Formula & System & Functional & Remark & C_Q(¹⁷O) [MHz] & Asymmetry parameter of the nuclear quadrupole interaction \\
\hline
melt-quenched amorphous InGaZnO$_4$ (quench rate 3 K/ps) & O atom (bonded to 2 In, 1 Ga and 1 Zn; 3.69 Å from the defect) at an O vacancy (charge +2; the missing O was bonded to 3 In; nearest metals In at 1.9 Å, In at 2.3 Å, In at 2.3 Å, Ga at 3.0 Å and Ga at 3.5 Å) & DFT (r2SCAN) & such values missed their lab check; a learned potential made the glass & 2.24 & 0.81 \\